DFT results

fcc Rh Σ3(111)[1-10] symmetrical tilt grain boundary with O solute, Γ = 1/0.75 atoms/nm²; DFT-PBEsol (remark: the same calculation in r2SCAN missed its lab check); impurity segregation energy at the preferred site with respect to an interstitial position in bulk Rh (negative = exothermic): -0.04 eV
O at the coincidence interface of Rh(111) with N-terminated WC-type TaN(0001), most stable interstitial site, one solute atom per 1.00 nm², matched at 16:13 surface cells, rotated by 13.9°, TaN strained by 1.5% and 1.5%; DFT-r2SCAN (remark: not checked against measurements; an idealized interface, with no sites tried inside the TaN); segregation energy with respect to the interstitial solute in bulk Rh (negative if bound): -0.27 eV
B at the Rh(111)/TiN(111) coincidence interface with Ti-terminated TiN, interfacial solute density of one atom per 1.00 nm², 16:13 surface cells in coincidence at 13.9°, TiN side strained by -0.4% and -0.4%; DFT-r2SCAN (remark: not checked against measurements; an idealized interface, with no sites tried inside the TiN); impurity segregation energy at the preferred site with respect to an interstitial position in bulk Rh (negative = exothermic): -0.28 eV
H segregated to the Rh(111)/Ru(0001) coherent interface, one solute per 0.75 nm² of interface, lattice-matched at 1:1 surface cells with a 0° twist, mismatch strain of -0.6% and -0.6% taken up by Ru; DFT-r2SCAN (remark: not checked against measurements; an idealized interface, with no sites tried inside the Ru); impurity segregation energy at the preferred site with respect to an interstitial position in bulk Rh (negative = exothermic): -0.05 eV
H at the coincidence interface of Rh(111) with O-terminated α-quartz SiO2(0001), one solute atom per 0.81 nm², matched at 13:4 surface cells, rotated by 13.9°, SiO2 strained by -1.5% and -1.5%; DFT-PBEsol (remark: not checked against measurements; an idealized interface, with no sites tried inside the SiO2); impurity segregation energy at the preferred site with respect to an interstitial position in bulk Rh (negative = exothermic): -1.04 eV
H impurity at the coincidence-matched Rh(111)/Ta(110) (bcc) heterointerface, one solute per 0.75 nm² of interface, lattice-matched at 6:5 surface cells with a 19.5° twist, mismatch strain of -0.4% and -2.4% taken up by Ta; RPBE (remark: not checked against measurements; an idealized interface, with no sites tried inside the Ta); impurity segregation energy at the preferred site with respect to an interstitial position in bulk Rh (negative = exothermic): -0.11 eV
B at the coincidence interface of Rh(111) with two sheets of graphene, one solute atom per 0.81 nm², matched at 13:16 surface cells, rotated by 13.9°, graphene strained by -1.6% and -1.6%; RPBE+D4 (remark: not checked against measurements; an idealized interface, with no sites tried inside the graphene); impurity segregation energy at the preferred site with respect to an interstitial position in bulk Rh (negative = exothermic): -0.75 eV